When a Zn atom (bonded to 4 O; 3.65 Å from the defect) at an O vacancy (charge +2; the missing O was bonded to 1 In, 1 Ga and 2 Zn; nearest metals Zn at 2.2 Å, Ga at 2.3 Å, Zn at 2.4 Å, In at 2.6 Å and Zn at 3.4 Å) in a-In–Ga–Zn–O with cation ratio In:Ga:Zn = 2:1:3 is calculated with HSE06 on r2SCAN geometries (remark: such values missed their lab check; a learned potential made the glass), the quadrupole coupling C_Q of ⁶⁷Zn is 35.4 MHz.
We ran HSE06 on r2SCAN geometries on a Zn atom (with a share of the trapped electrons; neighbours O at 1.97, 2.03 and 2.28 Å; nearest metal Ga at 2.36 Å; 2.78 Å from the defect) at interstitial H (charge -1; as a hydroxyl; nearest metals Zn at 2.2 Å, Ga at 2.2 Å, In at 2.7 Å, Zn at 2.8 Å and Ga at 3.1 Å) in a-In–Ga–Zn–O with cation ratio In:Ga:Zn = 1:2:1 (remark: such values missed their lab check; a learned potential made the glass; metals trap two of the electrons, and in HSE06 such forms are almost never as stable as charge +1) and found that its quadrupole coupling C_Q of ⁶⁷Zn is 29.8 MHz and its field-gradient asymmetry η is 0.29.
We ran HSE06 on r2SCAN geometries on a Zn atom (bonded to 4 O; 3.92 Å from the defect) at interstitial H (charge -1; as H on metal; nearest metals Zn at 1.6 Å, Zn at 1.7 Å, In at 2.9 Å, In at 2.9 Å and Zn at 3.0 Å) in a-In–Ga–Zn–O with cation ratio In:Ga:Zn = 1:1:4 (remark: such values missed their lab check; a learned potential made the glass; usually not the lowest form at this charge) and found that its quadrupole coupling C_Q of ⁶⁷Zn is -19.8 MHz.
We ran LAK on r2SCAN geometries on a Zn atom (bonded to 4 O; 3.42 Å from the defect) (the higher in coupling of 2 such) at an O vacancy with one H 2.5 Å away (charge -1; as H on metal; the missing O was bonded to 1 Ga and 2 Zn; the metals nearest to the vacant site are Zn at 1.3 Å, Ga at 1.7 Å, Ga at 2.8 Å, Zn at 2.9 Å and Zn at 3.4 Å) in amorphous In-Ga-Zn oxide (In:Ga:Zn = 1:3:6) (remark: such values missed their lab check; a learned potential made the glass; metals trap two of the electrons, and in HSE06 such forms are almost never as stable as charge +1) and found that its quadrupole coupling C_Q of ⁶⁷Zn is 21.6 MHz.
When a Zn atom (bonded to 4 O at 1.93 to 1.99 Å) in a-In–Ga–Zn–O with cation ratio In:Ga:Zn = 5:1:6 (defect-free, quenched sample 7) is calculated with r2SCAN with semicore states (remark: such values missed their lab check; a learned potential made the glass), the quadrupole coupling C_Q of ⁶⁷Zn is -19.8 MHz.
When a Zn atom (bonded to 3 O and 1 H; to 4 O without the defect; 1.78 Å from the defect) at an O vacancy holding one H (charge +1; as H on metal; the missing O was bonded to 4 Zn; nearest metals Zn at 1.9 Å, Zn at 2.0 Å, Zn at 2.1 Å, Zn at 2.7 Å and Zn at 3.4 Å) in amorphous In-Zn oxide (In:Zn = 1:3) is calculated with HSE06 on r2SCAN geometries (remark: such values missed their lab check; a learned potential made the glass), the quadrupole coupling C_Q of ⁶⁷Zn is -16.0 MHz.
When a Zn atom (bonded to 4 O; 3.69 Å from the defect) at an O vacancy with one H 2.2 Å away (charge -1; as H on metal; the missing O was bonded to 2 In and 1 Zn; the metals nearest to the vacant site are In at 1.6 Å, In at 1.8 Å, Zn at 2.3 Å, In at 3.2 Å and In at 3.3 Å) in amorphous In-Zn oxide (In:Zn = 1:1) is calculated with LAK on r2SCAN geometries (remark: such values missed their lab check; a learned potential made the glass; the structure isn't a minimum in HSE06; it may ionize in a larger cell; metals trap two of the electrons, and in HSE06 such forms are almost never as stable as charge +1), the quadrupole coupling C_Q of ⁶⁷Zn is -20.5 MHz.
When a Zn atom (bonded to 4 O; 3.88 Å from the defect) at an O vacancy holding one H (charge +1; as H on metal; the missing O was bonded to 3 Ga; nearest metals Ga at 1.6 Å, Ga at 1.9 Å, Ga at 2.3 Å, Ga at 3.2 Å and Ga at 3.6 Å) in a-GaZnO (Ga:Zn = 5:1) is calculated with LAK on r2SCAN geometries (remark: such values missed their lab check; a learned potential made the glass; includes a lasting rearrangement of the glass), the quadrupole coupling C_Q of ⁶⁷Zn is -23.4 MHz.
When a Zn atom (bonded to 5 O at 2.01 to 2.27 Å) in a-In–Ga–Zn–O with cation ratio In:Ga:Zn = 5:1:3 (defect-free, quenched sample 6) is calculated with LAK on r2SCAN geometries (remark: such values missed their lab check; a learned potential made the glass), the quadrupole coupling C_Q of ⁶⁷Zn is 11.4 MHz.
When a Zn atom (bonded to 4 O; 2.32 Å from the defect) at two interstitial H from a split H2 (charge 0; as one H on metal and a hydroxyl; the metals nearest to either H are Zn at 1.7 Å, Zn at 1.7 Å, Zn at 2.3 Å, Zn at 2.4 Å and Zn at 2.6 Å) in a-InZnO (In:Zn = 1:5) is calculated with r2SCAN (remark: such values missed their lab check; a learned potential made the glass), the quadrupole coupling C_Q of ⁶⁷Zn is -15.9 MHz and the field-gradient asymmetry η is 0.12.
When a Zn atom (bonded to 4 O; 3.58 Å from the defect) at an O vacancy (charge 0; the missing O was bonded to 3 In and 1 Ga; nearest metals In at 1.9 Å, In at 2.1 Å, In at 2.3 Å, Ga at 2.9 Å and Zn at 3.3 Å) in a-In–Ga–Zn–O with cation ratio In:Ga:Zn = 3:1:2 is calculated with r2SCAN (remark: such values missed their lab check; a learned potential made the glass), the quadrupole coupling C_Q of ⁶⁷Zn is 13.0 MHz and the field-gradient asymmetry η is 0.66.
When a Zn atom (bonded to 5 O; to 4 O without the defect; 3.32 Å from the defect) at interstitial H (charge -1; as a hydroxyl; nearest metals In at 2.7 Å, In at 2.7 Å, In at 2.9 Å, In at 3.3 Å and In at 3.3 Å) in a-InZnO (In:Zn = 5:1) is calculated with HSE06 on r2SCAN geometries (remark: such values missed their lab check; a learned potential made the glass; metals trap two of the electrons, and in HSE06 such forms are almost never as stable as charge +1; includes a lasting rearrangement of the glass), the quadrupole coupling C_Q of ⁶⁷Zn is 13.8 MHz.
When a Zn atom (bonded to 4 O; 3.98 Å from the defect) at an O vacancy (charge +2; the missing O was bonded to 1 In and 3 Zn; nearest metals Zn at 2.0 Å, Zn at 2.1 Å, Zn at 2.5 Å, In at 2.8 Å and In at 2.9 Å) in a-InZnO (In:Zn = 1:2) is calculated with r2SCAN (remark: such values missed their lab check; a learned potential made the glass; includes a lasting rearrangement of the glass), the quadrupole coupling C_Q of ⁶⁷Zn is 25.0 MHz and the field-gradient asymmetry η is 0.35.
When a Zn atom (bonded to 4 O; 2.34 Å from the defect) at interstitial H (charge -1; as a hydroxyl; nearest metals Zn at 2.3 Å, Zn at 2.4 Å, In at 2.4 Å, Zn at 2.5 Å and Ga at 3.3 Å) in a-In–Ga–Zn–O with cation ratio In:Ga:Zn = 2:1:2 is calculated with LAK on r2SCAN geometries (remark: such values missed their lab check; a learned potential made the glass; it may ionize in a larger cell; metals trap two of the electrons, and in HSE06 such forms are almost never as stable as charge +1), the quadrupole coupling C_Q of ⁶⁷Zn is -14.8 MHz.
When a Zn atom (bonded to 4 O; 3.30 Å from the defect) at an O vacancy (charge 0; the missing O was bonded to 1 In and 2 Ga; nearest metals Ga at 1.6 Å, Ga at 1.8 Å, In at 2.5 Å, Ga at 3.0 Å and Zn at 3.2 Å) in a-In–Ga–Zn–O with cation ratio In:Ga:Zn = 1:3:2 is calculated with LAK on r2SCAN geometries (remark: such values missed their lab check; a learned potential made the glass), the quadrupole coupling C_Q of ⁶⁷Zn is -23.3 MHz.
When a Zn atom (bonded to 4 O at 1.89 to 2.06 Å) in a-GaZnO (Ga:Zn = 1:2) (defect-free, quenched sample 3) is calculated with r2SCAN with semicore states (remark: such values missed their lab check; a learned potential made the glass), the quadrupole coupling C_Q of ⁶⁷Zn is -23.1 MHz.
When a Zn atom (bonded to 4 O; 3.85 Å from the defect) at interstitial H (charge -1; as H on metal; nearest metals Zn at 1.6 Å, In at 1.9 Å, Ga at 2.5 Å, Ga at 3.0 Å and Ga at 3.4 Å) in a-In–Ga–Zn–O with cation ratio In:Ga:Zn = 1:1:2 is calculated with r2SCAN (remark: such values missed their lab check; a learned potential made the glass; usually not the lowest form at this charge; includes a lasting rearrangement of the glass), the quadrupole coupling C_Q of ⁶⁷Zn is 21.3 MHz and the field-gradient asymmetry η is 0.84.
We ran LAK on r2SCAN geometries on a Zn atom (bonded to 5 O at 1.96 to 2.23 Å) in amorphous InGaZnO4 cooled from the melt at 3 K/ps (defect-free, quenched sample 6) (remark: such values missed their lab check; a learned potential made the glass) and found that its quadrupole coupling C_Q of ⁶⁷Zn is -14.9 MHz.
We ran HSE06 on r2SCAN geometries on a Zn atom (bonded to 4 O; 3.49 Å from the defect) at an O vacancy (charge +2; the missing O was bonded to 2 In and 1 Zn; nearest metals In at 2.4 Å, Zn at 2.6 Å, In at 2.8 Å, In at 3.0 Å and In at 3.1 Å) in a-InZnO (In:Zn = 2:1) (remark: such values missed their lab check; a learned potential made the glass) and found that its quadrupole coupling C_Q of ⁶⁷Zn is 24.9 MHz.
When a Zn atom (bonded to 3 O; to 4 O without the defect; 2.57 Å from the defect) at an O vacancy with one H 2.8 Å away (charge -1; as H on metal; the missing O was bonded to 2 Ga and 1 Zn; the metals nearest to the vacant site are Ga at 1.5 Å, Ga at 1.5 Å, Zn at 2.6 Å, Ga at 3.5 Å and Zn at 3.5 Å) in a-GaZnO (Ga:Zn = 2:1) is calculated with LAK on r2SCAN geometries (remark: such values missed their lab check; a learned potential made the glass; metals trap two of the electrons), the quadrupole coupling C_Q of ⁶⁷Zn is 52.3 MHz.
We ran LAK on r2SCAN geometries on a Zn atom (bonded to 4 O; to 5 O without the defect; 3.10 Å from the defect) at an O vacancy with one H 2.4 Å away (charge -1; as H on metal; the missing O was bonded to 1 In, 1 Ga and 2 Zn; the metals nearest to the vacant site are In at 1.7 Å, In at 1.9 Å, Ga at 2.5 Å, In at 2.5 Å and In at 3.4 Å) in a-In–Ga–Zn–O with cation ratio In:Ga:Zn = 3:2:1 (remark: such values missed their lab check; a learned potential made the glass; it may ionize in a larger cell; metals trap two of the electrons, and in HSE06 such forms are almost never as stable as charge +1) and found that its quadrupole coupling C_Q of ⁶⁷Zn is -19.3 MHz.
When a Zn atom (bonded to 4 O; 3.31 Å from the defect) at an O vacancy (charge +2; the missing O was bonded to 1 Ga and 2 Zn; nearest metals Zn at 2.2 Å, Zn at 2.3 Å, Ga at 2.7 Å, Ga at 3.1 Å and Zn at 3.3 Å) in a-GaZnO (Ga:Zn = 1:5) is calculated with r2SCAN (remark: such values missed their lab check; a learned potential made the glass; includes a lasting rearrangement of the glass), the quadrupole coupling C_Q of ⁶⁷Zn is 46.9 MHz and the field-gradient asymmetry η is 0.21.
We ran LAK on r2SCAN geometries on a Zn atom (bonded to 4 O; 3.78 Å from the defect) at an O vacancy with one H 4.0 Å away (charge -1; as H on metal; the missing O was bonded to 2 Ga and 2 Zn; the metals nearest to the vacant site are Ga at 1.3 Å, Zn at 1.8 Å, Zn at 2.1 Å, Zn at 3.2 Å and Zn at 3.4 Å) in a-GaZnO (Ga:Zn = 1:1) (remark: such values missed their lab check; a learned potential made the glass; metals trap two of the electrons) and found that its quadrupole coupling C_Q of ⁶⁷Zn is 17.2 MHz.
We ran r2SCAN with semicore states on a Zn atom (bonded to 4 O at 1.95 to 2.05 Å) in amorphous In-Ga-Zn oxide (In:Ga:Zn = 2:3:1) (defect-free, quenched sample 7) (remark: such values missed their lab check; a learned potential made the glass) and found that its quadrupole coupling C_Q of ⁶⁷Zn is -12.0 MHz.